compound, case, method, remark, solute-to-nearest-Ti distance for the Cl solute [Å], solute-to-nearest-Mo distance for the Cl solute [Å], solute-to-nearest-Si distance for the Cl solute [Å], Hirshfeld-partitioned magnetic moment of solute Cl [μ_B], Voronoi cell volume of the Cl solute [Å³]
Cl substituting for Si at the coincidence interface of tetragonal MoSi2(110) with Ti(0001), "most stable site, one solute atom per 0.71 nm², matched at 4:9 surface cells, rotated by 0.1°, Ti strained by 2.8% and 2.5%", r2SCAN meta-GGA, "an idealized interface, with no sites tried inside the Ti; a lower structure may exist; a lower, rearranged form isn't counted", 2.37, 2.47, 2.53, 0.00, 14.8